{"formula": "NiAgCu2In2", "sg": "P3m1", "xc": "HSE06", "remark": "doubtful: it includes the strain energy of another functional's geometry", "ΔEf [eV atom⁻¹]": -0.06}
{"formula": "Cs2Tl3Cl5", "sg": "C2/m", "xc": "r2SCAN+SOC", "remark": "doubtful: it includes the strain energy of another functional's geometry", "ΔEf [eV atom⁻¹]": -1.53}
{"formula": "ScGa3Al3N7", "sg": "Cm", "xc": "MS0", "remark": "doubtful: it includes the strain energy of another functional's geometry", "ΔEf [eV atom⁻¹]": -1.10}
{"formula": "SnPtS2Se2", "sg": "C2", "xc": "r2SCAN", "ΔEf [eV atom⁻¹]": -0.19}
{"formula": "Mn3FeB4", "sg": "Pm", "xc": "HSE06", "remark": "doubtful", "ΔEf [eV atom⁻¹]": -0.13}
{"formula": "ScNiC2", "sg": "P4/nmm", "xc": "MACE-MPA-0 (machine-learned potential)", "ΔEf [eV atom⁻¹]": -0.35}
{"formula": "Sr2CaIn2As4", "sg": "C2/m", "xc": "r2SCAN", "ΔEf [eV atom⁻¹]": -0.99}
{"formula": "NiAs-type BaO", "xc": "optB86b-vdW", "remark": "doubtful: it includes the strain energy of another functional's geometry", "ΔEf [eV atom⁻¹]": -2.79, "experiment": "BaO (Fm-3m): formation enthalpy = -548 kJ/mol (298.15 K)"}